First-principles data

crystal	symmetry	case	theory	remark	density of electronic states g(E) within roughly 0.4 eV on either side of the Fermi level [states/eV per atom]
Na4TcO5	I4	Mn substituting for Na, 1 in 12	HSE06	doubtful: the cells may be in different spin or electronic states, so their differences needn't come from the stated change	0.015
MoNbSe4	Pmma	-	BEEF-vdW	-	0.603
Sr3PtGa3Ge2	P31m	neutral Sr vacancy, 27-atom cell	r2SCAN	-	0.364
PdNi2Sn	P4/mmm	Ag substituting for Pd, 1 in 8	PBEsol	doubtful: the average over energy may be far from the value at the Fermi level itself, and can even change the other way	0.590
palladium	Fm-3m	substitutional tungsten dopant (W_Pd), on 1 of 27 sublattice sites	r2SCAN	-	1.355
Sc6PtCu5	Cmmm	neutral hydrogen at an interstitial site (H_i), periodic cell with 36 atoms	r2SCAN	-	0.638
BaSrPd2Zn2	C2/m	-	r2SCAN	-	0.414
LaPd4Al	Cmmm	neutral lanthanum vacancy (V_La), periodic cell with 36 atoms	PBEsol	-	0.378
Ca8PN4	F-43m	carbon dopant on a nitrogen site (C_N), doped with 25% carbon	r2SCAN+rVV10	doubtful: the average over energy may be far from the value at the Fermi level itself, and can even change the other way	0.564
dinickel germanide	P63/mmc	tin dopant on a germanium site (Sn_Ge), on 1 of 12 sublattice sites	r2SCAN	-	0.558
PtNi12Sb3	P4/mmm	-	optB86b-vdW	-	1.171
LaZrGe	I4/mmm	neutral germanium vacancy (V_Ge), periodic cell with 30 atoms	vdW-DF-cx	-	1.287
PdPtNi2Ge2	P4mm	silicon dopant on a germanium site (Si_Ge) (next to 4 Ni, 1 Pd and 4 Pt), on 1 of 8 sublattice sites	r2SCAN	-	0.229
D022 Pd3In	-	lutetium dopant on a palladium site (Lu_Pd) (site 1 of 2), doped with 16.7% lutetium	HSE06	-	0.311
Nb2Pd3	Fmmm	-	r2SCAN	-	0.707
Ag2AlTe3	Cc	-	HSE06	-	0.437